According to PBEsol, the band of the scissor of SbH2 bonded to Si (one mode per cell) at the reacting site after the step SbH3(g) → SbH2* + H* (at the two atoms of one dimer (bare Si and bare Si)) on clean Si(001)-2×1 (2.4 nm² cell) (remark: not checked against measurements; the product may have lower forms) has a per-cell infrared absorption intensity for light polarized normal to the surface of 0.2 km/mol.

At the rev-vdW-DF2 level, the band of the antisymmetric N-H stretch of NH2 bonded to Hf and N (one mode per cell) at the reacting site after the step O-HfCl3* + N2H4 → O-HfCl2(NHNH2)* + HCl (earlier: HfCl4 binds at O-H and loses Cl as HCl) on low-cristobalite SiO₂(101) (single-silanol coverage: 4.9 nm⁻²) (in-plane cell area of 1.6 nm²) (remark: not checked against measurements; the product may have lower forms) shows a per-cell infrared absorption intensity for light polarized normal to the surface of 4.0 km/mol.

According to rev-vdW-DF2, the band of the bend of OH bonded to two Hf (the 2nd highest in wavenumber of 5 such; one mode per cell) at the reacting site after the step O-H* + HfCl4 → O-HfCl3* + HCl on hydroxylated m-HfO₂(001) with 7.6 bridging OH/nm² (in-plane cell area of 1.1 nm²) (remark: not checked against measurements; the product may have lower forms) has a per-cell infrared absorption intensity for light polarized normal to the surface of 0.7 km/mol.

According to PBEsol, the band of the rock of CH3 bonded to N (the 3rd highest in wavenumber of 4 such; one mode per cell) at the reacting site after the step N-H* + SiMe2(NMe2)2 → N-SiMe2(NMe2)* + HNMe2 on β-Si₃N₄(0001) with 6.0 NH₂/nm² and 6.0 NH/nm² (in-plane cell area of 1.5 nm²) (remark: not checked against measurements; the product may have lower forms; rough, from few k-points) has an IIR per cell (in-plane, x + y) of 0.2 km/mol.